Computed values

DD-RSH-CAM gives Hᵢ in monoclinic Ba₃In₂P₄ (C2/c) a transition level above valence band (+1/-1) of 0.90 eV and a transition level below conduction band (+1/-1) of 1.02 eV.
PBE0 predicts that N_O in cubic scandium(III) oxide (Ia3̄) has a transition level above valence band (+4/+2) of 1.68 eV, a transition level above valence band (+2/0) of 2.25 eV and a transition level above valence band (0/-1) of 2.58 eV.
DFT (r2SCAN) predicts that the (1 0 0) face of tetragonal TaNb₂Mo₃ (P4/mmm) (3 Mo termination above TaNb₂) has a work function of 3.9 eV.
hybrid DFT (HSE06) gives the (0 1 0) face of tri-α-PbO2-type zinc tantalate (2 O termination above Ta, from the bulk band edges) an electron affinity of 4.5 eV.
DFT (r2SCAN) gives the (1 2 0) face of monoclinic dicopper oxide (Cu₂O) (P2₁/m) (a half layer of Cu termination above O) a tensile surface stress averaged over directions of 0.9 N/m.
DFT (r2SCAN) predicts that the (0 0 1) face of orthorhombic Ti₂NbSi₆ (C222) (TiSi₂ termination above NbSi₂) has a tensile surface stress averaged over directions of 3.6 N/m.
r²SCAN+rVV10 predicts that the (0 2 1) face of orthorhombic ScSe₅ (Cmcm) (Se termination above Se, Sc, Se and Se) has an outer atoms move out from slab middle (Se) of 0.10 Å.
DFT (r2SCAN) predicts that the (1 1 1) face of cubic NaPb₃ (Pm3̄m) (NaPb₃ termination above NaPb₃) has a surface energy of 0.3 J/m2.
DFT (r2SCAN) predicts that a random alloy of Ag0.75Cu1.25ZnSiS4 (Pc) has a formation energy of -0.6 eV/atom.
r²SCAN with HSE06 band edges gives Baᵢ in orthorhombic barium metaniobate (BaNb₂O₆) (Pbam) (remark: further charges may be stable) a unpaired electrons (charge +2) of 0.00 and a unpaired electrons (charge +1) of 1.
r²SCAN+rVV10 predicts that a configurationally random alloy of PtSeS (P3̄m1) has a mean nearest neighbour distances (Pt–Se) of 2.50 Å and a mean nearest neighbour distances (Pt–S) of 2.40 Å.
r²SCAN+rVV10 with HSE06 band edges gives Ag_Ga in tetragonal ordered AgGa₀.₅Al₀.₅Te₂ (I4̄) (in the growth that favours it most) (remark: further charges may be stable) a formation energy with Fermi level in mid gap of 0.53 eV.
DFT (r2SCAN) predicts that the (1 0 1) face of tetragonal SrPd₂As₂ (I4/mmm) (As termination above Pd) has a surface energy of 0.8 J/m2.
DFT (r2SCAN) predicts that the (0 1 0) face of orthorhombic Y₃GaS₆ (Cmc2₁) (2 S termination above S) has a filled surface states above valence top of 1.12 eV and a tensile surface stress averaged over directions of -0.7 N/m.
hybrid DFT (HSE06) predicts that Co_Sn in tetragonal CuAlSnSe₄ (I4̄) has a transition level above valence band (-1/-2) of 0.71 eV and a transition level below conduction band (-1/-2) of 0.88 eV.
r²SCAN+rVV10 gives orthorhombic zirconium(II) iodide (ZrI₂) (Pmn2₁) an exfoliation energy of 15.5 meV/Å², an exfoliation energy of 66 meV/atom and a layer ionisation energy of 4.33 eV.